| Compound | System | Method | Remark | Result |
|---|---|---|---|---|
| the aqueous cleavage of the Si-H bond of Si(GeH3)(SiH3)(OH)-H (a cluster model of SiGe) by F⁻ | 3 further explicit waters, etchant at 1 mol/L, associative path | LC-ωPBE-D3(BJ)/SMD//B3LYP-D4 | this method missed its lab check; no saddle was found, so a constrained structure stands in for it | Gibbs free energy of TS2 (Si–H bond cleavage) relative to the separated reactants at 25 °C 95.0 kJ/mol |
| aqueous cleavage of the Si-O bond of Si(OH)2-O in the ring Si(OH)2O(SiH2O) (a cluster model of strained SiO2) by HF with H3O⁺ | extra explicit H2O: 3, etchant: 1 mol/L, preassociated, mechanism: associative | ωB97M-V/SMD//B3LYP-D4 | this method missed its lab check; in ωB97M-V/SMD it lies below a neighboring minimum, so is no barrier from that side | free energy of the second transition state (Si–O bond breaking and hydrogen transfer) with respect to the isolated reactants at 25 °C -19.1 kJ/mol |